- gaseous InF2(C2H4), name: (ethylene)difluoroindium: ωB97M-V//ωB97X-D3(BJ) (remark: not checked against measurements) adiabatic ionization energy 7.71 eV